Computed values

Within RPBE//rev-vdW-DF2, CH$_{2}$CH$_{2}$OH adsorbed on Ru(0001) with a precoverage of 2.9 PF$_{3}$ nm⁻² (lateral cell area: 1.02 nm²) (remark: the same calculation in rev-vdW-DF2 missed its lab check on clean surfaces) is found to have a formation energy (against CH4(g), H2O(g) and H2(g)) of 2.62 eV and a change in adsorption energy from the clean surface (positive if weaker) of 0.12 eV.

O interstitial in amorphous Ga-Zn-O (Ga:Zn = 5:1) (site where it relaxes to a peroxide ion in the 0 charge state, one O coordinated to Ga at 1.92 and 2.02 Å, the other to Zn at 1.99 Å and Ga at 2.05 Å, Fermi level at the CBM, relative to ½O$_{2}$) was studied in DFT (r2SCAN) (remark: a learned potential made the glass; not checked against measurements, and a related check on crystals missed; one site in one model), where its formation energy (charge 0) equals 1.33 eV and its formation energy (charge -2) equals -1.95 eV.

Within optB88-vdW//rev-vdW-DF2, O adatom on Ir(211) precovered with 9.1 CO per nm² (lateral cell area: 1.09 nm²) (remark: the same calculation in rev-vdW-DF2 missed its lab check on clean surfaces) is found to have a formation energy (against H2O(g) and H2(g)) of 0.97 eV and a change in adsorption energy from the clean surface (positive if weaker) of 1.22 eV.

SiH$_{3}$SiH$_{2}$ on PF$_{3}$-covered, Si-terminated CoSi$_{2}$(111) (PF$_{3}$ coverage 1.8 nm⁻²) (lateral cell area: 1.12 nm²) was studied in r2SCAN+rVV10//rev-vdW-DF2 (remark: the same calculation in rev-vdW-DF2 missed its lab check on clean surfaces; an adsorbed state may be short-lived), where its formation energy (against SiH4(g) and H2(g)) equals -1.09 eV.

O_i point defect near the interface of a-Al$_{2}$O$_{3}$ on a-In$_{3}$GaZn$_{2}$O$_{8}$ (depth of 1.3 Å in amorphous Al$_{2}$O$_{3}$ from interface 1, 2 O neighbor(s) in charge state +2, 3 Al neighbor(s) in charge state -2, E$_{F}$ = E$_{VBM}$ of a-In$_{3}$GaZn$_{2}$O$_{8}$, referenced to molecular O$_{2}$) was studied in DFT (r2SCAN) (remark: one site in one model; includes a wider rearrangement of the stack; not checked against measurements), where its formation energy (charge +1) equals 1.01 eV.

interstitial O in amorphous In-Zn oxide (In:Zn = 5:1) (at a site where it rests at charge 0 as a peroxide ion, with O bonded to Zn at 2.02 Å, Zn at 2.04 Å, In at 2.26 Å, and O bonded to In at 2.14 Å, In at 2.15 Å, Fermi level at the conduction band minimum, against ½O2) was studied in DFT (r2SCAN) (remark: a learned potential made the glass; not checked against measurements, and a related check on crystals missed; one site in one model; includes a lasting rearrangement of the glass), where its formation energy (charge 0) equals 0.93 eV.

Within HISS, Si on Hf's site near the interface of Hf0.5Zr0.5O2/SiO2 on Si(001) (0.9 Å into the amorphous Hf0.5Zr0.5O2 from interface 2, the first interface of SiO2 with Hf0.5Zr0.5O2, at a site bonded to 6 O, Fermi level at the VBM of Si, against Si and hcp Hf) (remark: one site in one model; a hybrid's energy for a metal is a doubtful reference; not checked against measurements) is found to have a formation energy (charge -1) of 4.63 eV.

Cu(C$_{2}$H$_{5}$) on the (101) face of Al/Cu-terminated θ-CuAl$_{2}$ was studied in RPBE//rev-vdW-DF2 (remark: the same calculation in rev-vdW-DF2 missed its lab check), where its formation energy (against Cu(s), CH4(g) and H2(g)) equals 1.72 eV.

Within optB88-vdW//rev-vdW-DF2, Al(CH3CH(CH2)CH3)Cp adsorbed on Al-terminated NiAl(100) (remark: the same calculation in rev-vdW-DF2 missed its lab check; an adsorbate's ring lies on the surface, and has nearly left its metal; some starts fell apart, so it may be short-lived) is found to have a formation energy (against Al(s), CH4(g) and H2(g)) of 5.71 eV.

atomic H on Ni–Si-terminated NiSi(111) in the presence of 5.2 adsorbed CH$_{3}$ per nm² (lateral cell area: 1.16 nm²) was studied in optB88-vdW//rev-vdW-DF2 (remark: the same calculation in rev-vdW-DF2 missed its lab check on clean surfaces), where its formation energy (against H2(g)) equals 0.08 eV and its change in adsorption energy from the clean surface (positive if weaker) equals 0.69 eV.

In on Al's site near the interface of Al2O3 on As-terminated In0.5Ga0.5As(001) (5.1 Å into the amorphous Al2O3 from interface 1, the upper As-terminated (001) face of In0.5Ga0.5As against Al2O3, at a site bonded to 5 O, Fermi level at the VBM of In0.5Ga0.5As, against tetragonal In and fcc Al) was studied in HISS (remark: one site in one model; not converged with the cell's size; a hybrid's energy for a metal is a doubtful reference; not checked against measurements), where its formation energy (charge 0) equals 4.31 eV.

Within HISS, a Ga vacancy near the SiO$_{2}$ interface on both polar faces of GaN (0.6 Å into the GaN from interface 1, the Ga face, (0001), of GaN against SiO2, at a site bonded to 3 N + 1 O, Fermi level at the VBM of GaN, against α-Ga) (remark: one site in one model; includes a wider rearrangement of the stack; a hybrid's energy for a metal is a doubtful reference; not checked against measurements) is found to have a formation energy (charge +4) of -0.29 eV, a formation energy (charge +1) of 2.86 eV and a formation energy (charge -2) of 12.11 eV.

Si on C's site near the interface of SiO2 on 4H-SiC(1-100) (1.0 Å into the 4H-SiC from interface 2, at a site bonded to 4 Si, Fermi level at the VBM of 4H-SiC, against Si and graphite) was studied in hybrid DFT (HSE06) (remark: one site in one model; not checked against measurements), where its formation energy (charge +1) equals 3.43 eV and its formation energy (charge 0) equals 3.87 eV.

Within hybrid DFT (HSE06), interstitial O in amorphous In-Zn oxide (In:Zn = 1:2) (mean over 4 sites with 1 In + 3 Zn around the defect's anion, Fermi level at the conduction band minimum, against ½O2) (remark: a learned potential made the glass; not checked against measurements, and a related check on crystals missed) is found to have a formation energy (charge -2) of -0.76 eV.

substitutional Zn on the Si site near the a-SiO$_{2}$/a-InGaZnO$_{4}$ interface, model 2 (0.9 Å into the amorphous SiO2 from interface 2, at a site bonded to 4 O, Fermi level at the VBM of amorphous InGaZnO4, against hcp Zn and Si) was studied in HISS (remark: one site in one model; includes a wider rearrangement of the stack; not converged with the cell's size; a hybrid's energy for a metal is a doubtful reference; not checked against measurements), where its formation energy (charge -2) equals 10.94 eV.

H interstitial near the Ge(001) interface with HfO$_{2}$ (7.0 Å into the Ge from interface 1, the upper (001) face of Ge against HfO2, bonded to 2 Ge at charge +1, bonded to 1 Ge at charge -1, Fermi level at the VBM of Ge, against H2 molecules) was studied in DFT (r2SCAN) (remark: one site in one model; not checked against measurements), where its formation energy (charge +1) equals 1.39 eV, its formation energy (charge 0) equals 1.65 eV and its formation energy (charge -1) equals 1.72 eV.